## Mn3ZnC (Pm-3m)
r2SCAN + spin-orbit coupling results
orbital moments (spins along a, Zn): -0.003 μB

## monoclinic Ba2BiTaO6
r²SCAN results
volume: 16 Å³/atom

## Ti4Nb4Ir (I4/mmm)
r²SCAN results
states at the Fermi level: 1.39 per eV per atom

## K3Na3MgCl8 (R-3m)
r2SCAN+rVV10 results
formation energy: -2.2 eV/atom

## MgPt3(SO4)6 (R3)
r²SCAN results
magnetisation: 0.053 T

## InSn2Te4 (I-42d)
HSE results
calculated band gap with spin-orbit coupling: 0.00 eV

## YMgSi (Pnma)
r²SCAN results
plasma frequency: 2.90 eV
rms Fermi velocity: 3.68 ×10⁵ m/s
resistivity times mean free path: 23.3 ×10⁻¹⁶ Ω m²
lowest plasma frequency: 2.43 eV
highest plasma frequency: 3.15 eV
resistivity times mean free path along best axis: 21.1 ×10⁻¹⁶ Ω m²

## Ga3Bi (P4mm)
r²SCAN results
electrons per atom (filled shells, Ga 4s): 1.2
band centre from the Fermi level (filled shells, Ga 4s): -5.59 eV
electrons per atom (filled shells, Ga 4p): 1.9
electrons per atom (filled shells, Bi 6s): 1.8
band centre from the Fermi level (filled shells, Bi 6s): -10.56 eV
electrons per atom (filled shells, Bi 6p): 2.8

## CaCoC2 (Amm2)
r²SCAN results
states at the Fermi level: 0.12 per eV per atom

## MnFeAl2 (P4/mmm)
r²SCAN results
mean Bader charge (Mn): -0.42 e
mean Bader charge (Fe): -0.90 e
mean Bader charge (Al): 0.66 e

## Y4SiAs2S (P2/m)
r²SCAN results
permittivity at 633 nm (ε1): 6.6
permittivity at 633 nm (ε2): 9.3

## HfCo4Ag (F-43m)
r²SCAN results
reflectance (450 nm): 53 %
reflectance (550 nm): 56 %
reflectance (633 nm): 62 %
reflectance (650 nm): 63 %

## Rb3Sm(BO3)2 (P-3m1)
HSE results
remark: 4f levels left out
calculated band gap: 4.4 eV

## Ba2Au3Ga (Pmm2)
r²SCAN results
elastic constant (C11): 52.4 GPa
elastic constant (C12): 35.7 GPa
elastic constant (C13): 32.9 GPa
elastic constant (C22): 87.9 GPa
elastic constant (C23): 51.5 GPa
elastic constant (C33): 88.3 GPa

## BaPt2Ga5 (Immm)
r²SCAN results
plasma frequency: 4.86 eV
rms Fermi velocity: 8.07 ×10⁵ m/s
resistivity times mean free path: 18.0 ×10⁻¹⁶ Ω m²
lowest plasma frequency: 3.98 eV
highest plasma frequency: 5.65 eV
resistivity times mean free path along best axis: 13.5 ×10⁻¹⁶ Ω m²

## CuAg5Au2 (Pbam)
r²SCAN results
interband ε2 (3 eV): 3.9
interband ε2 (5 eV): 4.3

## cubic spinel CdCr2O4
r2SCAN+U results
mean electron effective mass: 0.57 m_e

## Ti4AuAsN2 (P-6m2)
r²SCAN results
bulk modulus: 189 GPa

## CaFe3Si2 (P63/mmc)
r²SCAN results
absorption of a small sphere in water (400 to 700 nm): 21 μm²/μm³
absorption of a small sphere in water (700 to 1350 nm): 5.7 μm²/μm³

## RbCd2Cl5 (Cmcm)
r2SCAN+rVV10 results
formation energy: -1.6 eV/atom

## Y2Ni3AuSn4 (P-4m2)
r²SCAN results
electrons per atom (filled shells, Sn 5s): 1.4
band centre from the Fermi level (filled shells, Sn 5s): -8.08 eV
electrons per atom (filled shells, Sn 5p): 3.0
band centre from the Fermi level (filled shells, Sn 5p): -3.38 eV

## Ba3In4Sn7 (C2/m)
r²SCAN results
states at the Fermi level: 0.36 per eV per atom

## LaNiRu2Ga4 (R-3m)
r²SCAN results
mean Bader basin volume (La): 23.6 Å³
mean Bader basin volume (Ni): 11.8 Å³
mean Bader basin volume (Ru): 19.9 Å³
mean Bader basin volume (Ga): 15.0 Å³

## AgAuGa4 (P4/mmm)
r²SCAN results
field gradient Vzz (Ag): -0.98 ×10²¹ V/m²
field gradient's asymmetry (Ag): 0.00
field gradient Vzz (Ga): -0.78 ×10²¹ V/m²
field gradient's asymmetry (Ga): 0.97
quadrupole coupling size (Ga): 3.23 MHz
highest NQR line (Ga): 1.85 MHz

## Hf3Co2 (Immm)
r²SCAN results
colour CIELAB (L*): 81
colour CIELAB (a*): 0.00
colour CIELAB (b*): 2
colour CIELAB (C*): 2

## KAlP2O7 (P21/c)
r²SCAN results
elastic constant (C46): 0.0 GPa

## C13H13N3O4 (Pc)
r2SCAN+rVV10 results
gap slope with pressure: -180 meV/GPa
calculated gap slope with log volume: 2.61 eV
calculated least direct gap slope with log volume: 1.72 eV
hydrostatic bulk modulus: 14.5 GPa

## MnCo2 (I4/mmm)
r²SCAN results
bulk modulus: 179 GPa

## La3Ag2Au4 (C2/m)
r²SCAN results
plasma frequency: 4.20 eV
rms Fermi velocity: 4.70 ×10⁵ m/s
resistivity times mean free path: 14.2 ×10⁻¹⁶ Ω m²
lowest plasma frequency: 3.57 eV
highest plasma frequency: 4.58 eV
resistivity times mean free path along best axis: 12.1 ×10⁻¹⁶ Ω m²

## Sm3Si2O6Cl5 (C2/m)
HSE results
remark: 4f levels left out
calculated band gap: 6.1 eV

## RhAsP (P21/c)
HSE results
calculated band gap: 0.9 eV

## Ag2Mn3V3O12 (C2/c)
r2SCAN+U results
mean Bader basin volume (Ag): 18.4 Å³
mean Bader basin volume (Mn): 9.1 Å³
mean Bader basin volume (V): 7.3 Å³
mean Bader basin volume (O): 13.4 Å³